Calculated properties

HSE06 on r²SCAN geometries gives an O atom (bonded to 2 In and 1 Zn; 3.12 Å from the defect) at an O vacancy (charge 0; the missing O was bonded to 2 In and 2 Zn; nearest metals Zn at 1.8 Å, In at 1.9 Å, Zn at 2.1 Å, In at 2.4 Å and Ga at 3.4 Å) in amorphous multicomponent oxide with In, Ga and Zn cations in a mole ratio of 4:2:3 (remark: such values missed their lab check; a learned potential made the glass) a ¹⁷O quadrupole coupling constant (C_Q) of -3.08 MHz.
HSE06 on r²SCAN geometries predicts that an O atom (bonded to 2 In and 2 Zn; 3.81 Å from the defect) at an O vacancy with one H 2.9 Å away (charge -1; as H on metal; the missing O was bonded to 1 In and 3 Zn; the metals nearest to the vacant site are Zn at 1.5 Å, Zn at 1.6 Å, Zn at 1.9 Å, In at 2.7 Å and In at 2.9 Å) in amorphous In-Zn oxide (In:Zn = 1:2) (remark: such values missed their lab check; a learned potential made the glass; metals trap two of the electrons, and in HSE06 such forms are almost never as stable as charge +1) has a ¹⁷O quadrupole coupling constant (C_Q) of -2.55 MHz.
LAK on r²SCAN geometries predicts that an O atom (bonded to 1 In, 1 Ga and 2 Zn at 1.85 to 2.17 Å) (the lower in coupling of 2 such) in amorphous multicomponent oxide with In, Ga and Zn cations in a mole ratio of 5:1:3 (pristine structure from quench run 5) (remark: such values missed their lab check; a learned potential made the glass) has a ¹⁷O quadrupole coupling constant (C_Q) of -2.60 MHz.
HSE06 on r²SCAN geometries predicts that an O atom (bonded to 3 In and 1 Ga; 4.00 Å from the defect) at interstitial H (charge -1; as a hydroxyl; nearest metals Ga at 2.5 Å, In at 2.6 Å, In at 2.7 Å, Zn at 2.8 Å and In at 2.8 Å) in amorphous multicomponent oxide with In, Ga and Zn cations in a mole ratio of 3:1:1 (remark: such values missed their lab check; a learned potential made the glass; it may ionize in a larger cell; metals trap two of the electrons, and in HSE06 such forms are almost never as stable as charge +1) has a ¹⁷O quadrupole coupling constant (C_Q) of 2.72 MHz.
r2SCAN meta-GGA gives an O atom (bonded to 1 In and 2 Ga; 3.54 Å from the defect) at interstitial H (charge -1; as H on metal; nearest metals Ga at 1.6 Å, Ga at 2.1 Å, In at 3.1 Å, Ga at 3.3 Å and Ga at 3.4 Å) in amorphous multicomponent oxide with In, Ga and Zn cations in a mole ratio of 1:4:1 (remark: such values missed their lab check; a learned potential made the glass; usually not the lowest form at this charge; includes a lasting rearrangement of the glass) a ¹⁷O quadrupole coupling constant (C_Q) of 3.78 MHz and a η$_{Q}$ of 0.80.
r²SCAN with semicore states predicts that an O atom (bonded to 1 In, 1 Ga and 1 Zn at 1.86 to 2.08 Å) in amorphous multicomponent oxide with In, Ga and Zn cations in a mole ratio of 1:3:2 (pristine structure from quench run 6) (remark: such values missed their lab check; a learned potential made the glass) has a ¹⁷O quadrupole coupling constant (C_Q) of 6.60 MHz.
HSE06 on r²SCAN geometries predicts that an O atom (bonded to 1 In, 1 Ga and 1 Zn; 3.79 Å from the defect) at interstitial H (charge -1; as a hydroxyl; nearest metals Ga at 2.4 Å, In at 2.7 Å, In at 2.7 Å, In at 2.9 Å and In at 3.1 Å) in amorphous In-Ga-Zn oxide (In:Ga:Zn = 4:1:1) (remark: such values missed their lab check; a learned potential made the glass; metals trap two of the electrons, and in HSE06 such forms are almost never as stable as charge +1; includes a lasting rearrangement of the glass) has a ¹⁷O quadrupole coupling constant (C_Q) of 5.32 MHz.
HSE06 on r²SCAN geometries gives an O atom (bonded to 2 Ga and 1 Zn; 2.82 Å from the defect) at an O vacancy holding one H (charge -1; as H on metal; the missing O was bonded to 1 Ga and 2 Zn; nearest metals Ga at 1.7 Å, Zn at 2.0 Å, Zn at 2.3 Å, Zn at 2.8 Å and Ga at 3.6 Å) in Ga-Zn-O in the amorphous phase (Ga:Zn at. ratio 1:1) (remark: such values missed their lab check; a learned potential made the glass; it may ionize in a larger cell; metals trap two of the electrons) a ¹⁷O quadrupole coupling constant (C_Q) of 5.17 MHz.
LAK on r²SCAN geometries gives an O atom (bonded to 3 In and 1 Zn at 2.03 to 2.39 Å) in In-Zn-O in the amorphous phase (In:Zn at. ratio 5:1) (pristine structure from quench run 4) (remark: such values missed their lab check; a learned potential made the glass) a ¹⁷O quadrupole coupling constant (C_Q) of 4.26 MHz.
r2SCAN meta-GGA gives an O atom (bonded to 2 In and 1 Ga; 1.64 Å from the defect) at an O vacancy holding two H (charge +2; as one H on metal and a hydroxyl; the missing O was bonded to 1 In and 2 Ga; nearest metals Ga at 1.9 Å, In at 2.2 Å, Ga at 2.5 Å, Ga at 2.8 Å and Ga at 3.6 Å) in amorphous In-Ga oxide (In:Ga = 1:2) (remark: such values missed their lab check; a learned potential made the glass) a ¹⁷O quadrupole coupling constant (C_Q) of -3.32 MHz and a η$_{Q}$ of 0.77.
LAK on r²SCAN geometries gives an O atom (bonded to 2 Ga and 1 Zn; 2.67 Å from the defect) at an O vacancy with one H 3.8 Å away (charge -1; as H on metal; the missing O was bonded to 2 Ga and 1 Zn; the metals nearest to the vacant site are Zn at 1.7 Å, Ga at 1.8 Å, Zn at 2.1 Å, Zn at 2.4 Å and Zn at 2.8 Å) in amorphous Ga-Zn oxide (Ga:Zn = 1:2) (remark: such values missed their lab check; a learned potential made the glass; metals trap two of the electrons, and in HSE06 such forms are almost never as stable as charge +1) a ¹⁷O quadrupole coupling constant (C_Q) of 3.88 MHz.
HSE06 on r²SCAN geometries gives an O atom (bonded to 1 Ga and 3 Zn; to 1 Ga and 2 Zn without the defect; 2.87 Å from the defect) at interstitial H (charge -1; as H on metal; nearest metals Ga at 1.6 Å, Zn at 1.8 Å, Ga at 2.9 Å, Ga at 3.2 Å and Zn at 3.2 Å) in Ga-Zn-O in the amorphous phase (Ga:Zn at. ratio 2:1) (remark: such values missed their lab check; a learned potential made the glass; usually not the lowest form at this charge; the sign means little, as η is near 1) a ¹⁷O quadrupole coupling constant (C_Q) of -3.19 MHz.
LAK on r²SCAN geometries predicts that an O atom (bonded to 2 In and 1 Ga; 3.69 Å from the defect) at interstitial H (charge +1; as a hydroxyl; nearest metals Ga at 2.3 Å, Ga at 2.6 Å, In at 2.6 Å, In at 3.0 Å and Ga at 3.0 Å) in amorphous multicomponent oxide with In, Ga and Zn cations in a mole ratio of 2:3:1 (remark: such values missed their lab check; a learned potential made the glass) has a ¹⁷O quadrupole coupling constant (C_Q) of 5.10 MHz.
LAK on r²SCAN geometries predicts that an O atom (bonded to 3 In; to 3 In and 1 Ga without the defect; 1.87 Å from the defect) at an O vacancy (charge +2; the missing O was bonded to 2 In and 2 Ga; nearest metals In at 1.8 Å, Ga at 2.1 Å, In at 2.2 Å, Ga at 2.6 Å and Ga at 3.4 Å) in amorphous In-Ga oxide (In:Ga = 2:1) (remark: such values missed their lab check; a learned potential made the glass; includes a lasting rearrangement of the glass) has a ¹⁷O quadrupole coupling constant (C_Q) of 4.20 MHz.
HSE06 on r²SCAN geometries predicts that an O atom (bonded to 2 In and 2 Ga; 2.44 Å from the defect) at an O vacancy holding one H (charge +1; as H on metal; the missing O was bonded to 3 In and 1 Ga; nearest metals Ga at 2.0 Å, In at 2.1 Å, In at 2.2 Å, In at 2.4 Å and In at 3.6 Å) in In-Ga-O in the amorphous phase (In:Ga at. ratio 3:1) (remark: such values missed their lab check; a learned potential made the glass; the sign means little, as η is near 1) has a ¹⁷O quadrupole coupling constant (C_Q) of 3.43 MHz.
HSE06 on r²SCAN geometries gives an O atom (bonded to 1 In, 1 Ga and 1 Zn; 2.57 Å from the defect) at interstitial H (charge -1; as a hydroxyl; nearest metals Ga at 2.4 Å, In at 2.5 Å, In at 2.8 Å, In at 3.0 Å and In at 3.6 Å) in amorphous multicomponent oxide with In, Ga and Zn cations in a mole ratio of 3:2:1 (remark: such values missed their lab check; a learned potential made the glass; it may ionize in a larger cell; metals trap two of the electrons, and in HSE06 such forms are almost never as stable as charge +1) a ¹⁷O quadrupole coupling constant (C_Q) of 5.11 MHz.
r2SCAN meta-GGA predicts that an O atom (bonded to 3 Ga; 3.85 Å from the defect) at an O vacancy (charge 0; the missing O was bonded to 3 Ga; nearest metals Ga at 1.5 Å, Ga at 2.0 Å, Ga at 2.1 Å, In at 3.5 Å and Ga at 3.7 Å) in In-Ga-O in the amorphous phase (In:Ga at. ratio 1:5) (remark: such values missed their lab check; a learned potential made the glass) has a ¹⁷O quadrupole coupling constant (C_Q) of 5.87 MHz and a η$_{Q}$ of 0.20.
r2SCAN meta-GGA gives an O atom (bonded to 2 In and 2 Zn; 3.61 Å from the defect) at interstitial H (charge -1; as a hydroxyl; nearest metals Zn at 2.4 Å, Zn at 2.4 Å, Zn at 2.5 Å, Zn at 2.8 Å and In at 2.9 Å) in amorphous In-Ga-Zn oxide (In:Ga:Zn = 1:1:2) (remark: such values missed their lab check; a learned potential made the glass; it may ionize in a larger cell; metals trap two of the electrons, and in HSE06 such forms are almost never as stable as charge +1; includes a lasting rearrangement of the glass) a ¹⁷O quadrupole coupling constant (C_Q) of -2.54 MHz and a η$_{Q}$ of 0.60.
r²SCAN with semicore states gives an O atom (bonded to 2 In and 2 Zn at 2.04 to 2.21 Å) in In-Zn-O in the amorphous phase (In:Zn at. ratio 1:1) (pristine structure from quench run 7) (remark: such values missed their lab check; a learned potential made the glass) a ¹⁷O quadrupole coupling constant (C_Q) of -3.47 MHz.
LAK on r²SCAN geometries predicts that an O atom (bonded to 3 Zn; to 1 In and 3 Zn without the defect; 1.49 Å from the defect) at interstitial H (charge +1; as a hydroxyl; nearest metals In at 2.4 Å, Zn at 2.4 Å, Zn at 2.5 Å, Zn at 2.6 Å and Zn at 2.7 Å) in amorphous multicomponent oxide with In, Ga and Zn cations in a mole ratio of 2:1:3 (remark: such values missed their lab check; a learned potential made the glass) has a ¹⁷O quadrupole coupling constant (C_Q) of -2.97 MHz.
LAK on r²SCAN geometries gives an O atom (bonded to 4 Zn at 1.91 to 2.08 Å) in Ga-Zn-O in the amorphous phase (Ga:Zn at. ratio 1:5) (pristine structure from quench run 5) (remark: such values missed their lab check; a learned potential made the glass) a ¹⁷O quadrupole coupling constant (C_Q) of -2.14 MHz.
LAK on r²SCAN geometries predicts that an O atom (bonded to 2 In and 1 Zn; 3.91 Å from the defect) at interstitial H (charge -1; as a hydroxyl; nearest metals Zn at 2.5 Å, In at 2.5 Å, Zn at 2.6 Å, In at 2.7 Å and Zn at 2.7 Å) in In-Zn-O in the amorphous phase (In:Zn at. ratio 1:3) (remark: such values missed their lab check; a learned potential made the glass; it may ionize in a larger cell; metals trap two of the electrons, and in HSE06 such forms are almost never as stable as charge +1) has a ¹⁷O quadrupole coupling constant (C_Q) of 4.61 MHz.
LAK on r²SCAN geometries predicts that an O atom (bonded to 2 Ga and 1 Zn; 1.83 Å from the defect) at interstitial H (charge +1; as a hydroxyl; nearest metals Ga at 2.3 Å, Zn at 2.4 Å, Zn at 2.8 Å, Ga at 3.0 Å and Ga at 3.3 Å) in Ga-Zn-O in the amorphous phase (Ga:Zn at. ratio 5:1) (remark: such values missed their lab check; a learned potential made the glass) has a ¹⁷O quadrupole coupling constant (C_Q) of 4.15 MHz.
r2SCAN meta-GGA predicts that an O atom (bonded to 2 In and 1 Ga; 2.61 Å from the defect) at interstitial H (charge +1; as a hydroxyl; nearest metals Ga at 2.4 Å, In at 2.6 Å, In at 2.6 Å, In at 2.7 Å and In at 2.9 Å) in In-Ga-O in the amorphous phase (In:Ga at. ratio 1:1) (remark: such values missed their lab check; a learned potential made the glass) has a ¹⁷O quadrupole coupling constant (C_Q) of 4.96 MHz and a η$_{Q}$ of 0.17.